Computed values

formula, symmetry, method, remark, bulk elastic modulus [GPa]
TaAu, Cmcm, PBEsol, -, 213
Al2Mo, "Cmcm, #63", PBEsol, -, 156
Al3In3N5Sb, "Cm, #8", PET-OMAD-S (machine-learned potential), -, 118
FeBa2O3, "Immm, #71", PBEsol, -, 95
Zr2S3Se, P3m1, GFN1-xTB (tight binding), doubtful: it relaxed to a cell whose proportions differ from the given one's by over 8%, 52
NiMgSi, "P4/nmm, #129", PET-OMAD-S (machine-learned potential), -, 89
Al2AgAsSe2, "I-4m2, #119", PBEsol, -, 65
Zr2MgO5, "Cmcm, #63", PBEsol, -, 151